Calculated properties

A Zn atom (bonded to 4 O; 3.56 Å from the defect) at an O vacancy holding two H (charge +2; as one H on metal and a hydroxyl; the missing O was bonded to 1 In, 1 Ga and 1 Zn; nearest metals Zn at 1.9 Å, In at 2.1 Å, Ga at 2.7 Å, Zn at 3.4 Å and Zn at 3.4 Å) in low-density amorphous InGaZnO4 (5.53 g/cm³) was studied in r2SCAN (remark: not checked against measurements; a learned potential made the glass; without the cell's charged background, about 0.2 eV higher per unit of positive charge; with the core hole its sign may differ), where its Zn 1s XPS binding energy shift (initial-state approximation) referenced to the mean of all Zn sites in the defect-free film equals 0.18 eV and its initial-state Zn 1s core-level binding energy shift relative to the same atom in the defect-free structure equals 0.06 eV.